{"compound": "ZrWN2", "space_group": "C2/m", "system": "(201) surface", "method": "DFT-r2SCAN", "specific surface energy [J/m2]": 1.86}
{"compound": "Nb2VO6", "space_group": "Pbcn, No. 60", "method": "r2SCAN+U", "magnetic moment per atom [μB/atom]": 0.00}
{"compound": "Cu3RuS8", "space_group": "R-3", "method": "derived from the RPA on formation and cohesion (on r2SCAN's orbitals)", "RPA formation energy per S atom [eV]": -0.45}
{"compound": "CaNdCo2", "space_group": "R3m, No. 160", "method": "DFT-r2SCAN", "remark": "4f moments left out", "largest site-resolved magnetic moment [Bohr magnetons]": 1.58, "spontaneous magnetization [T]": 0.00, "absolute value of the spin polarization at E_F [%]": 0.00, "lowest energy among non-FM spin configurations, referenced to FM [meV per magnetic atom]": -37.3}
{"compound": "ScInN", "space_group": "Pmmn, No. 59", "method": "DFT-r2SCAN", "magnetic moment per atom [μB/atom]": 0.00}
{"compound": "Ga2SiO5", "space_group": "Cc, No. 9", "system": "spin-paired calculation", "method": "DFT-r2SCAN", "volume [A^3/atom]": 10.4}
{"compound": "NbSeO4", "space_group": "Cmm2, No. 35", "method": "r2SCAN+rVV10", "D_calc [g cm⁻³]": 4.07, "energy above the lowest-energy combination of other phases [meV atom⁻¹]": 106, "cohesive energy per atom [eV atom⁻¹]": 5.37}
{"compound": "SrMnF6", "space_group": "R-3, No. 148", "method": "DFT-r2SCAN", "D_calc [g cm⁻³]": 4.37, "energy above the lowest-energy combination of other phases [meV atom⁻¹]": -138, "cohesive energy per atom [eV atom⁻¹]": 4.62, "measured": "SrMnF6 (BaGeF6 type, R-3m): density = 4.43 g/cm³ (powder, X-ray density)"}
{"compound": "CuSc2O3(TeO3)", "space_group": "P21/c, No. 14", "method": "r2SCAN+rVV10", "D_calc [g cm⁻³]": 5.09, "energy above the lowest-energy combination of other phases [meV atom⁻¹]": 81, "cohesive energy per atom [eV atom⁻¹]": 5.62}
{"compound": "SrIr2O5", "space_group": "P-1, No. 2", "method": "DFT-r2SCAN", "magnetic moment per atom [μB/atom]": 0.00}
{"compound": "Cu2FeF6", "space_group": "P1, No. 1", "method": "r2SCAN+U", "D_calc [g cm⁻³]": 4.72, "energy above the lowest-energy combination of other phases [meV atom⁻¹]": 50, "density of states at the Fermi level [per eV per atom]": 0.32}
{"compound": "C2N2Se2", "space_group": "P212121", "method": "r2SCAN+rVV10", "formation enthalpy [eV atom⁻¹]": 0.58}
{"compound": "BN(010)", "space_group": "Amm2, No. 38", "method": "DFT-r2SCAN", "VBM depth below vacuum [eV]": 5.11}
{"compound": "SmScFe2Si2", "space_group": "P4/nmm, No. 129", "system": "spin-paired calculation", "method": "DFT-r2SCAN", "shear modulus [GPa]": 57.5, "modulus of elasticity [GPa]": 141}
{"compound": "Ni2FeAlV2O8", "space_group": "C2/m, No. 12", "method": "r2SCAN+U", "D_calc [g cm⁻³]": 4.97}
{"compound": "Ca3RuCu2", "space_group": "I41/amd, No. 141", "method": "DFT-r2SCAN", "D_calc [g cm⁻³]": 4.06, "energy above the lowest-energy combination of other phases [meV atom⁻¹]": 38, "cohesive energy per atom [eV atom⁻¹]": 3.43, "density of states at the Fermi level [per eV per atom]": 0.48}
{"compound": "Mn2Ti3N5", "space_group": "P4/mmm, No. 123", "method": "r2SCAN+U", "calculated energy band gap [eV]": 0.00}
{"compound": "Ba3Bi2Se6", "space_group": "R-3m, No. 166", "system": "spin-paired calculation", "method": "DFT-r2SCAN", "formation enthalpy [eV atom⁻¹]": -1.44}
{"compound": "FeGaGe2", "space_group": "C2/m", "method": "DFT-r2SCAN", "remark": "the magnetic order is undecided", "largest site-resolved magnetic moment [Bohr magnetons]": 2.33, "spontaneous magnetization [T]": 0.00, "absolute value of the spin polarization at E_F [%]": 0.00}
{"compound": "KTeCl6", "space_group": "C2/c, No. 15", "method": "DFT-HSE06", "calculated energy band gap [eV]": 0.62}
{"compound": "Sc2TaNiOs4B2", "space_group": "P4/mbm", "system": "plane: (0 0 1), along: 1 0 0", "method": "DFT-r2SCAN", "theoretical shear strength of the (001) planes in the a direction [GPa]": 27.8, "shear strain at peak stress [%]": 28}
{"compound": "Li2FeCuAs2", "space_group": "R3m, No. 160", "method": "DFT-r2SCAN", "D_calc [g cm⁻³]": 4.90, "energy above the lowest-energy combination of other phases [meV atom⁻¹]": 115, "cohesive energy per atom [eV atom⁻¹]": 3.26, "density of states at the Fermi level [per eV per atom]": 0.15}
{"compound": "AgGaSnO2", "space_group": "P1, No. 1", "method": "r2SCAN+rVV10", "formation enthalpy [eV atom⁻¹]": -1.31}
{"compound": "MnGeO4", "space_group": "I41md, No. 109", "method": "r2SCAN+U", "largest site-resolved magnetic moment [Bohr magnetons]": 2.58, "spontaneous magnetization [T]": 0.00, "lowest energy among non-FM spin configurations, referenced to FM [meV per magnetic atom]": -14}